Crystal; Symmetry; Case; Method; Remark; Formation energy per atom [eV per atom]; experiment
VNbO4; Pc; -; DFT-PBE; doubtful: it includes the strain energy of another functional's geometry; -2.49; -
In₃GaP₂As₂; #6; -; PBE+D3; doubtful: it includes the strain energy of another functional's geometry; -0.26; -
titanium monosilicide; #65; -; MS2; doubtful: it includes the strain energy of another functional's geometry; -0.45; TiSi (orthorhombic, Pnma): formation enthalpy -39.2 kcal/mol, or -0.85 eV/atom
LiCNi₃; #221; -; MACE-MPA-0 (machine-learned potential); -; -0.10; -
SnPb₂Se₂Te; #71; -; MACE-MPA-0 (machine-learned potential); -; -0.47; -
InAl₅N₆; #8; -; DFT-PBEsol; -; -1.21; -
Ge₆S₃SeTe₂; #12; -; DFT (LDA); -; -0.21; -
PtInTl; #216; -; PET-OMAD-S (machine-learned potential); -; -0.23; -
CsRbGa₂BrCl₅; #44; -; PET-OMat-S+D3(BJ) (machine-learned potential); -; -1.63; -
Ni4GeSi3; Pmc21; -; DFT-PBE; doubtful: it includes the strain energy of another functional's geometry; -0.42; -
Ti2Ru4RhAl3; P4mm; -; DFT-PBEsol; -; -0.77; -
CdSnO₂; #99; -; MACE-MPA-0+D3(BJ) (machine-learned potential); -; -1.16; -
AgInSTe; #1; P1-type order, 58% pairs of dissimilar atoms; MACE-MPA-0+D3(BJ) (machine-learned potential); -; -0.31; -
BaAu₂; #191; -; DFT-r2SCAN; -; -0.83; -
Nb₃Mo₃PtAl; #25; -; DFT-PBE; doubtful: it includes the strain energy of another functional's geometry; -0.24; -
MgSnO2; P4mm; -; SevenNet-l3i5+D3(BJ) (machine-learned potential); -; -1.80; -
AlGe2TaO6; Fm-3m; -; DFT-PBE; doubtful: it includes the strain energy of another functional's geometry; -1.99; -
SiGe₅N₈; #6; -; DFT (LDA); -; -0.61; -
MgCdGa₄O₈; #216; -; SevenNet-l3i5 (machine-learned potential); -; -1.87; -
Hf₅SiN₈; #166; -; DFT-PBE; doubtful: it includes the strain energy of another functional's geometry; -1.50; -
Li₃Ni₃TeO₈; #166; -; PBE+U; -; -1.66; -
Ni₂SiO₅; #36; -; PBE+U; -; -1.67; -
Ba2PTaO6; P4/mmm; -; MS2; doubtful: it includes the strain energy of another functional's geometry; -2.56; -
Ba₂SiVS₆; #164; -; DFT-PBEsol; -; -1.33; -